DFT results

compound; space group; functional; density ρ [g/cm³]; energy relative to the most stable decomposition products [meV atom⁻¹]; E_coh per atom [eV atom⁻¹]
rhombohedral Ca1 O2 V1; R-3m; DFT-r2SCAN; 4.46; 36; 5.83